According to transition-state theory on r2SCAN+rVV10, bis(cyclopentadienyl)dimethylhafnium adsorbed on a full inhibitor layer of (dimethylamino)trimethylsilane (bound by SiMe3(NMe2) + H* → SiC3H9* + C2H7N; 2.8 per nm²) on a-SiO2 with a surface OH coverage of 4.1 per nm² (1.45 nm² cell, gas at 10 Pa) (remark: not checked against measurements; one patch of a glass that a learned potential made; the slab has a lower form; with estimated vibrations) has a log10 θeq of the intact molecule at 250 °C, neglecting reactions of -9.2.
According to r2SCAN, an O atom (bonded to 1 In, 1 Ga and 1 Zn; 3.36 Å from the defect) at interstitial H (charge -1; as H on metal; nearest metals In at 1.7 Å, Ga at 2.8 Å, Ga at 3.5 Å and Zn at 3.7 Å) in reduced-density amorphous InGaZnO4 (ρ = 4.75 g cm⁻³) (remark: such values missed their lab check; a learned potential made the glass; usually not the lowest form at this charge; the sign means little, as η is near 1) has a ¹⁷O C_Q of -4.70 MHz and a quadrupolar asymmetry parameter ηQ of 0.95.